DFT results

With PET-MAD-S 1.6+D3(BJ) (machine-learned potential), we obtain for C5H3At2N (Fmm2, orthorhombic) a cell volume per atom of 16.6 A^3/atom.
With MACE-MPA-0 (machine-learned potential), we obtain for Al3Sc9O2 (P-3m1, trigonal) (-2.4% strain applied along the [11-20] axis) a total energy per atom referenced to zero strain of 4.481 meV per atom and a uniaxial normal stress (compression negative) of -3.288 GPa.
With r2SCAN+D3(BJ), we obtain for Sn4TeS7 (P3m1) (+3% biaxial strain in the (0001) plane) a total energy per atom referenced to zero strain of 18.48 meV per atom and an average in-plane normal stress (+ tensile, − compressive) of 3.848 GPa.
With DFT (r2SCAN), we obtain for AlGaZn2La (Imm2, orthorhombic) (2 GPa) a longest center-to-vertex distance in the Ga coordination polyhedron of 2.588 Å and a volume strain εV of -2.350 %.